Compound; Space group; Case; Theory; Remark; Result
3C-SiC; F-43m; +1% uniaxial strain along [001]; GGA-PBE; -; "strain-induced change in total energy 1.020 meV per atom; uniaxial stress σ (positive in tension) 3.229 GPa"
Ga2AlN3; R3; +1.2% biaxial strain in the (0001) plane; GGA-PBE; -; ε⊥ (normal to the (0001) plane) -0.560 %
Bi2RuFeO6; Pmm2; +1% biaxial strain in the (100) plane; rev-vdW-DF2; doubtful; "length of lattice vector a 3.771 Å; unit-cell parameter b 7.656 Å; c 4.677 Å; ρ 8.250 g/cm³; average nearest-neighbor distance 1.999 Å; shortest O–X distance (X in the first shell) 1.845 Å"
Hg-1223 (HgBa2Ca2Cu3O8); -; +2.4% [100] uniaxial strain; r2SCAN meta-GGA; -; "strain-induced change in total energy 3.734 meV per atom; uniaxial stress σ (positive in tension) 3.480 GPa"
NbTiO4; Cmmm; -; GGA-PBE; -; formation energy from the elements -2.8 eV/atom
HfGeSi2O8; I-4m2, #119; -1% (110) biaxial strain; GGA-PBEsol; -; calculated lowest direct bandgap 1.732 eV
Mo4Cr2CN; P-3m1, #164; constrained to the Ti4Cr2CN lattice; PW91; doubtful; D(E) averaged from about 0.2 eV below to about 0.2 eV above EF 0.918 states/eV per atom
AlBNAs; Pmm2, #25; -; PET-OMat-S (machine-learned potential); -; cell volume per atom 12 A^3/atom
K2SeBr6; Fm-3m, #225; +2% [111] uniaxial strain; PBE+D3; doubtful; average electron effective mass 0.36 m₀
SrCaFe2O6; P4/mmm, #123; +3% (100) biaxial strain; GGA-PBE; doubtful; strain-induced change in total energy 14.11 meV per atom
KTlBr2; P-3m1, #164; -; MACE-MPA-0 (machine-learned potential); -; cell volume per atom 38 A^3/atom
NbTe2; -; 2D sheet; DFT-LDA; -; vacuum work function 5.3 eV